Compound  Symmetry  System  Functional  Remark  Result
an O vacancy with added H near the interface of SiO2 on Si0.75Ge0.25(001) strained to Si  -  1.8 Å into the amorphous SiO2 from interface 1  r2SCAN meta-GGA  one site in one model; not checked against measurements  binding energy (positive if bound) relative to a free H atom (Fermi level at the VBM of Si0.75Ge0.25) 1.93 eV
ZnO  -  nearest-neighbor Ga_Zn–V_Zn pair, lowest-energy configuration for each charge state  HSE06 hybrid DFT  not checked against measurements  relaxation volume (charge -1, Fermi level at the valence band top) 0.6 Å³; relaxation volume (charge -1, Fermi level at the conduction band bottom) -2.0 Å³; slope of the formation energy with tensile biaxial strain in the (001) plane (charge -1, Fermi level at the valence band top) -13 meV/%; slope of the formation energy with tensile strain under uniaxial stress along [100] (charge -1, Fermi level at the valence band top) -4 meV/%
bixbyite In2O3  Ia-3  Zn on In's site next to Zn on In's site, charge -1, spin 1/2, on the In site with 6 O at a mean 2.18 Å and the In site with 6 O at a mean 2.19 Å, about C1 symmetry, nucleus: In with 6 O at 2.14 to 2.21 Å, 3.97 Å from the atom with the most spin  r²SCAN on HSE06 geometries  this charge is never the stable one; the isotropic part lacks core polarization  isotropic ¹¹⁵In hyperfine coupling a -48.4 MHz; axial ¹¹⁵In hyperfine coupling b (A∥ = a + 2b) 0.94 MHz
Ta(NMe2)5 adsorbed on bare β-Si3N4(0001)  -  not dissociated, surface concentration 0.67E14 cm-2  HSE06-D3//r²SCAN+rVV10  not checked against measurements; the surface is metastable, as it has a lower form; at best metastable, as a reacted form is lower in r2SCAN+rVV10  adsorption energy (negative if bound) -4.43 eV
In-Ga-Zn oxide (amorphous, 2:1:2 metal atomic ratio)  -  O atom (bonded to 1 In, 1 Ga and 2 Zn at 1.88 to 2.25 Å), pristine, quenched model 6  HSE06 on r²SCAN geometries  such values missed their lab check; a learned potential made the glass  quadrupole coupling C_Q of ¹⁷O 3.41 MHz
m-ZrO2(010) with TiN(001) top and bottom electrodes and 5.5 additional O atoms per nm²  -  N atom (bonded to 6 Ti at 2.10 to 2.20 Å; 2.9 Å from the defect's centre; 4.3 Å into the electrode from the electrode's other outer plane) at O on N's site (4.3 Å into the electrode from the electrode's outer plane) in a stack  r2SCAN meta-GGA  one small model of the interface  Bader charge of N (ground state) -1.83 e
OsAl  Pm-3m, No. 221  vacancy-mediated migration of silver, replacing osmium, with an osmium-site vacancy as its partner  optB86b-vdW on r²SCAN geometries  not checked against measurements  solute-vacancy binding energy (positive if they attract) 0.25 eV
dimerized Si0.5Ge0.5(100)-(2×1) with all dimer atoms singly capped by hydrogen  -  etch step (*Ge)2(*SiH)Ge• + CF4(g) → (*Ge)2(*SiH)GeF + CF3(g) (the dangling bond taking F from CF4), A_cell = 1.22 nm²  HSE06-D3(BJ)//r²SCAN+rVV10  this method missed its lab check on barriers; one random arrangement of the alloy; semilocal DFT tends to lower or remove radicals' barriers  activation barrier (from the adsorbed state) 1.76 eV; transition-state energy (relative to the separated reactants) 1.62 eV; reverse barrier (from the adsorbed products) 1.01 eV; overall barrier (largest rise from any state to a later one, desorption included) 1.76 eV
hydroxylated SnO2(110) surface of rutile carrying 4.7 terminal plus 4.7 bridging OH per nm²  -  N atom (in C4H12N2Sn; bonded to 2 C and Sn) of the adsorbed product of the step O-H* + O-Sn(NMe2)3* → (O)2Sn(NMe2)2* + HNMe2 (earlier: Sn(NMe2)4 binds at O-H and loses NMe2 as HNMe2), adsorbate coverage of 0.78 per nm²  r²SCAN+rVV10  the product may have lower forms  bond length N-C 1.45 Å; bond length N-Sn 2.01 Å; height above the adsorbate-free surface's top heavy atom 1.9 Å
Ag at the Σ5 (310)[001] symmetric tilt grain boundary in bcc W  -  one solute atom per 0.79 nm²  r2SCAN meta-GGA  this method missed its lab check  segregation energy from a substitutional site in bulk W (negative if bound) (most stable site) -0.87 eV
(-111) facet of monoclinic HfO2 hydroxylated to 2.3 terminal and 2.3 bridging OH sites per nm²  -  band of the Hf-O stretch of O bonded to three Hf and Si (mixed with the skeletal bend at Si bonded to two Cl, two O and Si; one mode per cell) at the reacting site after the step O-H* + Si2Cl6 → O-Si(SiCl3)Cl2* + HCl (SiCl3 = trichlorosilyl), 1.3 nm² per periodic cell  rev-vdW-DF2  the product may have lower forms  mean length of the stretching bonds 2.332 Å
orthorhombic perovskite PbZrO3  Pbam, No. 55  Ru_i center  HSE06 hybrid DFT  a lower state may be missing; a charge may not be stable; a further charge may be stable; this method missed its lab check  lowest stable charge -4 e
amorphous In-Zn oxide (In:Zn = 2:1)  -  O atom (bonded to 4 In; 2.80 Å from the defect) at an O vacancy with one H 2.7 Å away (charge -1; as H on metal; the missing O was bonded to 3 In and 1 Zn; the metals nearest to the vacant site are In at 1.5 Å, In at 2.1 Å, Zn at 2.2 Å, In at 2.4 Å and In at 3.7 Å)  r2SCAN meta-GGA  not checked against measurements; a learned potential made the glass; it may ionize in a larger cell; metals trap two of the electrons, and in HSE06 such forms are almost never as stable as charge +1; without the cell's charged background, about 0.2 eV higher per unit of positive charge; with the core hole its sign may differ  initial-state O 1s binding-energy shift (relative to its element's mean in the defect-free film) 0.39 eV; initial-state O 1s binding-energy shift (relative to the same atom without the defect) -0.26 eV
sinoite (Si2N2O)  -  Cr_Si center, charge -2, spin 2, about C1 symmetry, nucleus: Si with 1 O at 1.58 Å and 3 N at 1.74 to 1.75 Å, 2.98 Å from the atom with the most spin  r²SCAN on HSE06 geometries  the isotropic part lacks core polarization  isotropic ²⁹Si hyperfine coupling a -4.87 MHz; axial ²⁹Si hyperfine coupling b (A∥ = a + 2b) -0.49 MHz
gaseous SeF3  -  name: selenium trifluoride  G0W0@ωB97X-D3(BJ)//ωB97X-D3(BJ)  not checked against measurements  binding energy of occupied level 7 (counted from the highest, with levels of like energy grouped) 15.6 eV; binding energy of occupied level 8 (counted from the highest, with levels of like energy grouped) 16.7 eV; binding energy of occupied level 9 (counted from the highest, with levels of like energy grouped) 17.1 eV; binding energy of occupied level 10 (counted from the highest, with levels of like energy grouped) 18.0 eV; binding energy of occupied level 11 (counted from the highest, with levels of like energy grouped) 18.5 eV; binding energy of occupied level 12 (counted from the highest, with levels of like energy grouped) 23.9 eV
amorphous Ga-Zn oxide (Ga:Zn = 5:1)  -  Ga atom (neighbours O at 1.83, 1.94, 1.94, 1.95 and 2.07 Å; nearest metal Ga at 3.16 Å; 5.96 Å from the defect) at an O vacancy holding one H (charge 0; as H on metal; the missing O was bonded to 3 Ga; nearest metals Ga at 1.5 Å, Ga at 2.9 Å, Ga at 3.1 Å, Ga at 3.2 Å and Ga at 3.3 Å)  LAK on r²SCAN geometries  a learned potential made the glass; this form is never the stable one in HSE06  net s spin on the atom (in its PAW sphere) 0.004 electrons; net p spin on the atom (in its PAW sphere) 0.004 electrons; net d spin on the atom (in its PAW sphere) 0.002 electrons
pristine Cu2O(111)  -  band of the Cu-O stretch of O bonded to three Cu and Hf (mixed with the antisymmetric Hf-O stretch of O bonded to three Cu and Hf; the lower in wavenumber of 2 such; one mode per cell) at the reacting site after the step HfCl4 → HfCl3* + Cl*, 1.2 nm² per periodic cell  GGA-PBEsol  another termination may be more stable; the product may have lower forms  mean length of the stretching bonds 1.903 Å
F-modified TiN(100) (N → 3 F, 1.4 per nm²), initially bare  -  recoil ejection of F from the surface, F atom 2.01 Å below the topmost atom, with 5 F-Ti bonds to the surface, 9.946 eV recoil along the outward surface normal, 0.71 nm² cell, 0 K, single trajectory  r²SCAN molecular dynamics  -  rise of the F (at 5.41 fs) 0.54 Å; rise of the F (at 11.08 fs) 1.08 Å; rise of the F (at 16.33 fs) 1.52 Å; rise of the F (at 23.67 fs) 2.05 Å; rise of the F (at 32.08 fs) 2.59 Å; rise of the F (at 39.88 fs) 3.03 Å
adsorbate-free Ge(100) with buckled Ge-Ge dimers in a p(2×2) arrangement  -  N atom (in C2H6N; bonded to 2 C, and to Ge of the surface) of reacted Sn(NMe2)4 (split into C6H18N3Sn (on Ge) and C2H6N (on Ge)), adsorbate coverage of 0.78 per nm²  HSE06 ΔSCF on r²SCAN+rVV10 geometries  not checked against measurements; other products may be lower  core-level N 1s binding-energy shift (relative to N bonded to 2 C and Sn in gaseous Sn(NMe2)4) -0.82 eV
alpha-quartz SiO2  P3221, No. 154  nearest-neighbor N_O–S_O pair, charge 0, spin 1/2, about C1 symmetry, nucleus: Si with 3 O at 1.60 to 1.61 Å and 1 S at 2.09 Å, 4.33 Å from the atom with the most spin  r²SCAN on HSE06 geometries  the isotropic part lacks core polarization  isotropic ²⁹Si hyperfine coupling a -2.29 MHz; axial ²⁹Si hyperfine coupling b (A∥ = a + 2b) -1.32 MHz
a regular Hf-O bond near the interface of HfO2 on Si(001)  -  1.7 Å into the amorphous HfO2 from interface 1, the upper (001) face of Si against HfO2, total charge 0, reaction: among the atoms of Hf-O + H2O, a step that breaks Si-O, Hf-O and O-H and forms Si-O, Si-O and O-H  r²SCAN + harmonic transition-state theory  one path at one site in one model; a more direct path may be much lower; more than one step, with one saddle converged; only H's modes are counted, with one too many at the saddle; no tunnelling; not checked against measurements  kinetic isotope effect on the forward rate, hydrogen over deuterium (at 125 °C) 1.3; kinetic isotope effect on the forward rate, hydrogen over deuterium (at 400 °C) 1.1
Si vacancy with added 3 H near the interface of nitrided SiO2 on 4H-SiC(11-20)  -  4H-SiC side, 2.2 Å from interface no. 1  r2SCAN meta-GGA  one site in one model; a broken-symmetry spin state; not checked against measurements  binding energy (positive if bound) relative to 3 free H atoms (charge -1 before and after) 12.49 eV
c-BN  -  B_N center, μ_tot(q = +1) = 1 μB, μ_tot(q = 0) = 2 μB  HISS  the spin is unsure  mass-weighted displacement ΔQ between the charge states (+1/0) 1.02 amu^½ Å; largest displacement of an atom between the charge states (+1/0) 0.22 Å
Si  -  nearest-neighbor Sn_Si–F_i pair, M_tot = 0 μ_B at q = +1, M_tot = 1 μ_B at q = 0, metastable state at q = +1  r2SCAN meta-GGA  it has rearranged away from the named sites; one charge is never the lowest (negative U); the pair isn't bound at some charges; such values missed their lab check  relaxation energy (charge +1, from the geometry of charge 0) 0.08 eV; Huang Rhys factor (charge +1, from the geometry of charge 0) 7.9; effective phonon energy (charge +1, along the +1/0 configuration coordinate) 10 meV; effective phonon energy (charge 0, along the +1/0 configuration coordinate) 9 meV; emission width at 0 K (hole capture at charge 0) 0.07 eV
amidinate ligand loss from Al(CH3CH(CH2)CH3)2(Me-amd)* to give Al(CH3CH(CH2)CH3)2* and Me-amd* on Al/Ru-terminated RuAl(110)  -  Me-amd: N,N'-dimethylacetamidinate  harmonic transition-state theory on RPBE//rev-vdW-DF2  -  log10 of the backward rate constant in s⁻¹ (300 °C, per site at unit coverages) 5.0; log10 of the reaction probability per collision from the gas (300 °C) -12.3
4H-SiC  P63mc, No. 186  nearest-neighbor B_Si–Cl_C pair, 4H polytype, charge +2, on the Si site with 4 C at 1.88 to 1.89 Å and the C site with 4 Si at 1.88 to 1.90 Å, atom: B with 3 C at 1.64 to 1.65 Å, part of the defect  r2SCAN meta-GGA  -  Bader charge of B (ground state) 1.80 e
Al8Mo3  C2/m, No. 12  nearest-neighbor N_i–V_Al pair, vacant Al 4i site, closest neighbor Al (2.65 Å), cell angle β = 101°  r²SCAN + defect scattering theory  not checked against measurements; only the initial slope, as a whole at.% may add far less  residual resistivity in the dilute limit (averaged over directions) 1800 μΩ cm per at.%; residual resistivity in the dilute limit (along a) 1380 μΩ cm per at.%; residual resistivity in the dilute limit (along b) 2500 μΩ cm per at.%; residual resistivity in the dilute limit (along c) 1580 μΩ cm per at.%
unmodified gold (111)  -  ordered monolayer of the alkyne C14H26 (R-C≡CH → RCC* + ½ H2, R = dodecyl), molecular coverage 3.92 nm⁻², 2 per periodic cell  rev-vdW-DF2  without the herringbone reconstruction  number of gauche bonds in the tails 0 per cell; mean number of bonds to the surface 3 per molecule; mean bond length from the molecule's C to the surface's Au 2.27 Å
reaction Ta(N(CH3)2)5(g) + Si2H6(g) → Ta(N(CH3)2)4(SiH3)(g) + SiH3N(CH3)2(g)  -  -  transition-state theory with Eckart tunneling on PBE0-D3(BJ)//ωB97X-D3(BJ)  not checked against measurements  log10 of the rate constant in cm³ molecule⁻¹ s⁻¹ (100 °C, high-pressure limit) -31.1; log10 of the rate constant in cm³ molecule⁻¹ s⁻¹ (200 °C, high-pressure limit) -28.2; log10 of the rate constant in cm³ molecule⁻¹ s⁻¹ (300 °C, high-pressure limit) -26.2; log10 of the rate constant in cm³ molecule⁻¹ s⁻¹ (400 °C, high-pressure limit) -24.8
cubic Y2O3  Ia-3  Si on Y's site next to Si on Y's site, charge +1, spin 1/2, on the Y site with 6 O at a mean 2.28 Å and the Y site with 6 O at a mean 2.28 Å, about C1 symmetry  r²SCAN on HSE06 geometries  this charge is never the stable one  net spin on all the O atoms 0.36 electrons; net spin on all the Si atoms 0.01 electrons; net spin on all the Y atoms 0.63 electrons
MgO  Fm-3m  Pt on Mg's site, charge 0, spin 1, about Oh symmetry, nucleus: O with 5 Mg at 2.02 to 2.12 Å and 1 Pt at 2.23 Å, 2.23 Å from the atom with the most spin, mean of 6 alike  r²SCAN on HSE06 geometries  -  quadrupole coupling eQVzz/h of ¹⁷O -2.93 MHz; net spin on the atom (in its Voronoi cell) 0.107 electrons
amorphous Ga-Zn oxide (Ga:Zn = 2:1)  -  Zn atom (neighbours O at 1.87, 1.89 and 1.91 Å; nearest metal Ga at 2.91 Å; 3.47 Å from the defect) at an O vacancy (charge +2; the missing O was bonded to 3 Ga; nearest metals Ga at 1.9 Å, Ga at 1.9 Å, Ga at 2.1 Å, Ga at 3.2 Å and Zn at 3.5 Å)  LAK ΔSCF on r²SCAN geometries  not checked against measurements; a learned potential made the glass; includes a lasting rearrangement of the glass; without the cell's charged background, about 0.2 eV higher per unit of positive charge  core-level Zn 2p binding-energy shift (relative to its element's mean in the defect-free film) 0.65 eV